Calculated properties

## FeCoPd in #25
DFT (PBEsol) results
volume: 12 Å³/atom

## HfMo3N4 in #164, -4.5% biaxial strain in the (0001) plane
r2SCAN meta-GGA results
strain normal to the (0001) plane: 2.647 %